Simulation summary

gas-phase ion-pair formation e⁻ + SnCp(OH) → SnCp⁺ + OH⁻ + e⁻ by B2GP-PLYP-D3(BJ)//ωB97X-D3(BJ) (remark: not checked against measurements) → thermochemical onset at 0 K 7.37 eV
chlorine substituting for oxygen in amorphous indium gallium zinc oxide (In:Ga:Zn = 1:1:2) by HSE06 (relaxed in HSE06) (remark: a learned potential made the glass; not checked against measurements) → standard deviation over sites of the reaction energy for filling the O vacancy from ½Cl₂ (charge +2 when empty, +1 when filled, Fermi level at the CBM) 0.67 eV
Cu at the Σ13 (510)[001] symmetric tilt grain boundary in bcc Mo, one solute atom per 0.76 nm² by PBEsol (remark: only its sign in r2SCAN was checked against measurements) → ΔW_sep per solute atom (Rice-Wang), solute at the most stable site of either fracture surface, negative for embrittlement -0.82 eV
CHC(O)CHCO* → OCCHCO* + CH* on Co(0001) by rev-vdW-DF2 (remark: not checked against measurements) → ΔrE for separately adsorbed species -0.31 eV